| formula | space group | theory | result |
|---|---|---|---|
| MnRb$_{2}$CsH$_{6}$ | Fm$\bar{3}$m | DFT (r2SCAN) | hydrogen 1s occupation number per atom 1.4; hydrogen 1s band centre (filled states only, Fermi level at zero) -4.41 eV |
| Ag$_{2}$Cu$_{15}$La$_{2}$ | R$\bar{3}$m | DFT (r2SCAN) | silver 4d occupation number per atom 9.8; silver 4d band centre (filled states only, Fermi level at zero) -5.49 eV |
| Y6Ni2Bi | Immm | DFT (r2SCAN) | yttrium 4d occupation number per atom 2.1; yttrium 4d band centre (filled states only, Fermi level at zero) -1.57 eV; nickel 3d occupation number per atom 8.9; nickel 3d band centre (filled states only, Fermi level at zero) -2.01 eV; bismuth 6s occupation number per atom 1.6; bismuth 6s band centre (filled states only, Fermi level at zero) -11.51 eV |
| Ga$_{4}$Pd$_{3}$IrCa$_{2}$ | P$\bar{4}$m2 | DFT (r2SCAN) | gallium 4p occupation number per atom 2.3; gallium 4p band centre (filled states only, Fermi level at zero) -3.10 eV |
| Al$_{3}$Ta$_{3}$Ti$_{2}$ | Pmmm | DFT (r2SCAN) | titanium 3d occupation number per atom 2.9; titanium 3d band centre (filled states only, Fermi level at zero) -1.60 eV; tantalum 5d occupation number per atom 4.1; tantalum 5d band centre (filled states only, Fermi level at zero) -2.03 eV; aluminum 3p occupation number per atom 2.4; aluminum 3p band centre (filled states only, Fermi level at zero) -3.14 eV |
| P$_{2}$Se | Pm | r2SCAN+rVV10 | phosphorus 3p occupation number per atom 3.2; selenium 4p occupation number per atom 4.2; mean energy of the filled selenium 4p states measured from the valence band edge -3.50 eV |
| Cd$_{2}$Fr$_{2}$Te$_{2}$S | C2/m | r2SCAN+rVV10 | cadmium 4d occupation number per atom 10; mean energy of the filled cadmium 4d states measured from the valence band edge -8.09 eV; tellurium 5s occupation number per atom 1.9; mean energy of the filled tellurium 5s states measured from the valence band edge -10.29 eV; tellurium 5p occupation number per atom 5.1; mean energy of the filled tellurium 5p states measured from the valence band edge -1.47 eV |
| MnVSb2O8 | Cmmm | r2SCAN+U | antimony 5p occupation number per atom 1.0; mean energy of the filled antimony 5p states measured from the valence band edge -6.41 eV; oxygen 2p occupation number per atom 5.1; mean energy of the filled oxygen 2p states measured from the valence band edge -4.25 eV |
| C12H13ClN2O4 | P21 | r2SCAN+rVV10 | nitrogen 2p occupation number per atom 3.8; mean energy of the filled nitrogen 2p states measured from the valence band edge -6.21 eV; chlorine 3p occupation number per atom 5.1; mean energy of the filled chlorine 3p states measured from the valence band edge -3.57 eV |
| In$_{2}$AuS$_{3}$Cl | R$\bar{3}$m | DFT (r2SCAN) | gold 5d occupation number per atom 9.6; mean energy of the filled gold 5d states measured from the valence band edge -2.76 eV; indium 5s occupation number per atom 0.9; mean energy of the filled indium 5s states measured from the valence band edge -6.16 eV; indium 5p occupation number per atom 1.5; sulfur 3p occupation number per atom 4.7 |
| Cs4CeNp3Se8 | R-3m | r2SCAN+rVV10 | cesium 5p occupation number per atom 6.0; mean energy of the filled cesium 5p states measured from the valence band edge -9.59 eV; cerium 5d occupation number per atom 1.7; cerium 4f occupation number per atom 1.2; mean energy of the filled cerium 4f states measured from the valence band edge -0.21 eV; neptunium 6d occupation number per atom 1.9 |
| Al$_{3}$PdCa$_{3}$Ge$_{2}$ | P$\bar{6}$2m | DFT (r2SCAN) | palladium 4d occupation number per atom 9.4; palladium 4d band centre (filled states only, Fermi level at zero) -3.32 eV; aluminum 3p occupation number per atom 2.4; aluminum 3p band centre (filled states only, Fermi level at zero) -2.79 eV; germanium 4s occupation number per atom 1.5; germanium 4s band centre (filled states only, Fermi level at zero) -8.24 eV |
| Ru$_{2}$La$_{5}$Ge | I4/mcm | DFT (r2SCAN) | germanium 4s occupation number per atom 1.4; germanium 4s band centre (filled states only, Fermi level at zero) -7.91 eV; germanium 4p occupation number per atom 3.0; germanium 4p band centre (filled states only, Fermi level at zero) -1.70 eV |
| Ba2Fe2Ge2N | C2/m | DFT (r2SCAN) | barium 5p occupation number per atom 6.0; barium 5p band centre (filled states only, Fermi level at zero) -13.49 eV; iron 3d occupation number per atom 6.5; iron 3d band centre (filled states only, Fermi level at zero) -3.00 eV; germanium 4s occupation number per atom 1.7; germanium 4s band centre (filled states only, Fermi level at zero) -8.43 eV |
| YInSn2Br8 | P2/m | r2SCAN+rVV10 | tin 5p occupation number per atom 1.4; bromine 4p occupation number per atom 5.4; mean energy of the filled bromine 4p states measured from the valence band edge -2.99 eV |
| In$_{7}$Pt$_{4}$Ba$_{3}$ | C2/m | DFT (r2SCAN) | barium 5p occupation number per atom 5.9; barium 5p band centre (filled states only, Fermi level at zero) -13.42 eV; platinum 5d occupation number per atom 9.2; platinum 5d band centre (filled states only, Fermi level at zero) -2.91 eV; indium 5s occupation number per atom 1.3; indium 5s band centre (filled states only, Fermi level at zero) -5.38 eV |
| Ba2RhZn | P21/m | DFT (r2SCAN) | barium 5p occupation number per atom 6.0; barium 5p band centre (filled states only, Fermi level at zero) -14.12 eV; rhodium 4d occupation number per atom 9.0; rhodium 4d band centre (filled states only, Fermi level at zero) -1.82 eV; zinc 3d occupation number per atom 10; zinc 3d band centre (filled states only, Fermi level at zero) -7.30 eV |
| Zr4ON3F5 | P21/c | DFT (r2SCAN) | fluorine 2p occupation number per atom 5.6; mean energy of the filled fluorine 2p states measured from the valence band edge -5.35 eV |
| C$_{11}$H$_{10}$ClN$_{3}$O | P$\bar{1}$ | r2SCAN+rVV10 | nitrogen 2p occupation number per atom 3.1; mean energy of the filled nitrogen 2p states measured from the valence band edge -4.40 eV; chlorine 3p occupation number per atom 5.1; mean energy of the filled chlorine 3p states measured from the valence band edge -2.86 eV |
| ScAgGa | C2/m | DFT (r2SCAN) | scandium 3d occupation number per atom 1.8; scandium 3d band centre (filled states only, Fermi level at zero) -1.77 eV; silver 4d occupation number per atom 9.7; silver 4d band centre (filled states only, Fermi level at zero) -5.40 eV; gallium 4s occupation number per atom 1.2; gallium 4s band centre (filled states only, Fermi level at zero) -6.77 eV |
| TiHfO$_{4}$ | P1 | DFT (r2SCAN) | hafnium 5d occupation number per atom 1.6; mean energy of the filled hafnium 5d states measured from the valence band edge -3.24 eV; titanium 3d occupation number per atom 1.9; mean energy of the filled titanium 3d states measured from the valence band edge -3.02 eV; oxygen 2p occupation number per atom 4.9; mean energy of the filled oxygen 2p states measured from the valence band edge -2.20 eV |
| In$_{3}$CdMg$_{4}$ | P4/mmm | DFT (r2SCAN) | cadmium 4d occupation number per atom 10; cadmium 4d band centre (filled states only, Fermi level at zero) -9.26 eV; indium 5s occupation number per atom 1.4; indium 5s band centre (filled states only, Fermi level at zero) -5.43 eV; indium 5p occupation number per atom 2.8; indium 5p band centre (filled states only, Fermi level at zero) -3.01 eV |
| VY$_{2}$CaO$_{6}$ | P1 | r2SCAN+U | yttrium 4d occupation number per atom 1.2; mean energy of the filled yttrium 4d states measured from the valence band edge -3.74 eV; vanadium 3d occupation number per atom 2.9; mean energy of the filled vanadium 3d states measured from the valence band edge -3.44 eV; oxygen 2p occupation number per atom 5.0; mean energy of the filled oxygen 2p states measured from the valence band edge -3.16 eV |
| SnY$_{2}$Sb | Cmcm | r2SCAN+rVV10 | yttrium 4d occupation number per atom 2.1; tin 5s occupation number per atom 1.4; tin 5s band centre (filled states only, Fermi level at zero) -7.56 eV; tin 5p occupation number per atom 2.9; tin 5p band centre (filled states only, Fermi level at zero) -2.38 eV; antimony 5s occupation number per atom 1.5 |
| cubic MnCo$_{3}$H$_{4}$ | Pm$\bar{3}$m | DFT (r2SCAN) | manganese 3d occupation number per atom 5.8; manganese 3d band centre (filled states only, Fermi level at zero) -2.84 eV; cobalt 3d occupation number per atom 7.9; cobalt 3d band centre (filled states only, Fermi level at zero) -2.18 eV; hydrogen 1s occupation number per atom 1.2; hydrogen 1s band centre (filled states only, Fermi level at zero) -8.12 eV |
| Ir$_{8}$FeCr$_{2}$ | C2/m | DFT (r2SCAN) | chromium 3d occupation number per atom 5.0; chromium 3d band centre (filled states only, Fermi level at zero) -2.35 eV; iron 3d occupation number per atom 6.5; iron 3d band centre (filled states only, Fermi level at zero) -3.58 eV; iridium 5d occupation number per atom 7.9; iridium 5d band centre (filled states only, Fermi level at zero) -3.70 eV |
| BaPdThSe3 | Cmcm | r2SCAN+rVV10 | barium 5p occupation number per atom 6.0; mean energy of the filled barium 5p states measured from the valence band edge -13.39 eV; palladium 4d occupation number per atom 9.3; mean energy of the filled palladium 4d states measured from the valence band edge -2.11 eV; thorium 6d occupation number per atom 2.4; thorium 5f occupation number per atom 0.6 |
| C$_{12}$H$_{14}$Cl$_{2}$N$_{4}$Pd$_{2}$ | P2$_{1}$/c | r2SCAN+rVV10 | hydrogen 1s occupation number per atom 0.6; mean energy of the filled hydrogen 1s states measured from the valence band edge -6.46 eV; chlorine 3p occupation number per atom 5.6; mean energy of the filled chlorine 3p states measured from the valence band edge -1.93 eV |
| Ru$_{2}$CoBa$_{3}$O$_{9}$ | Cmcm | r2SCAN+U | oxygen 2p occupation number per atom 5.1; mean energy of the filled oxygen 2p states measured from the valence band edge -3.02 eV |
| NpLi$_{7}$S$_{6}$ | R3 | DFT (r2SCAN) | neptunium 6d occupation number per atom 2.6; neptunium 5f occupation number per atom 3.9; mean energy of the filled neptunium 5f states measured from the valence band edge -0.96 eV; sulfur 3p occupation number per atom 5.0; mean energy of the filled sulfur 3p states measured from the valence band edge -1.73 eV |
| Os$_{2}$KCs$_{3}$O$_{8}$ | P$\bar{3}$m1 | DFT (r2SCAN) | oxygen 2p occupation number per atom 4.9; mean energy of the filled oxygen 2p states measured from the valence band edge -4.51 eV |
| Sn$_{3}$EuI$_{8}$ | R$\bar{3}$m | r2SCAN+rVV10 | iodine 5p occupation number per atom 5.2; mean energy of the filled iodine 5p states measured from the valence band edge -3.77 eV |